DFT results

Compound	System	Theory	Remark	Reactive adsorption energy from the gas (negative if exothermic) [eV]
NH₂ on the Si(100)-(2×1):Cl surface, one Cl on every dimer atom	coverage 0.85 per nm², reacted: its N on 2 Si, inserted into a surface bond, and in the surface 1 Si-Si bond opened	RPBE-D3//r2SCAN+rVV10	not checked against measurements; electrons probably enter the slab's conduction band, so it's sensitive to the cell and method; other products may be lower	-2.20
NF₂ adsorbate on the (101) surface of α-cristobalite SiO₂ with a single silanol coverage of 4.9 per nm²	coverage 0.61 per nm², reacted: split into NOHF (with OH from the surface, unbound) and F (on Si), 1 F-N bond opened	RPBE-D3//r2SCAN+rVV10	the same calculation in r2SCAN+rVV10 missed its lab check; other products may be lower	-1.31